First-principles data

Calculations on one Ru atom on free-standing pristine monolayer 1H-WSe2, at 4% biaxial tension with r2SCAN+rVV10 (remark: not checked against measurements; a trap on the path costs more to leave) yield a barrier to pass through the sheet from where it lands of 0.39 eV. With PBE0-D3(BJ)/SMD//B3LYP-D4, we obtain for the aqueous cleavage of the Si-F bond of SiH2(SiH3)-F (a cluster model of silicon after a halogen's etch) by OH⁻ (3 further explicit waters, etchant at 1 mol/L, associative path) (remark: this method missed its lab check; the change with temperature is unreliable; rough, as its top isn't a saddle) a log10 of the Eyring rate per bond in s⁻¹ (80 °C, 1 mol/L of etchant) of 6.4. With r2SCAN+rVV10, we obtain for an unsupported 6-cation-layer (010) slab cleaved from ferroelectric o-HfO2 (Pca21) (polar axis c, at -3% biaxial strain, bare) (remark: not checked against measurements) a surface energy (mean of both faces, relative to the equally strained crystal) of 2.38 J/m², an energy relative to the bulk monoclinic (P21/c) phase without strain of 741.3 meV per cation, an energy of the equally strained crystal that it was cut from relative to the bulk monoclinic (P21/c) phase without strain of 129.2 meV per cation and a magnitude of the difference between its faces' vacuum levels of 0.00 eV. With RPBE on rescaled r2SCAN geometries, we obtain for (111) cleavage through a layer of substitutional Re on Cu sites in Cu in Fm-3m (4.52 Re per nm² or 1 per 4 primitive cells of the plane, neutral cell, cut between atomic planes 2.06 Å apart) (remark: the same calculation in r2SCAN missed its lab check; may be of another magnetic state) a change in the relaxed work of separation per Re atom (its segregation energy from the crystal to the new surface, negative if it embrittles) of 0.58 eV and a relative change in the relaxed work of separation (from the pure crystal's) of 17.9 %.